Simulation summary

| Compound | Symmetry | System | Theory | Mg-N bond distance at the defect in the 64-site cell with one k-point [Å] |
|---|---|---|---|---|
| zinc-blende InP | F-43m | Mg on In's site next to N on P's site, charge -1, C3v symmetry | RPBE at r2SCAN's lattice | 2.128 |